4H-SiC(000-1), with one H on each top C atom, after replacing 12.2 H per nm² by F, removal of one surface atom as SiF(g), 0.98 nm² cell by RPBE//r2SCAN+rVV10 (remark: not checked against measurements; a rebuilt layer, which a real surface needn't reach; an upper bound; on the hexagonally stacked one of this polytype's two terraces) -> energy of removal at the most favourable site found, using surface ligands where any are needed 6.28 eV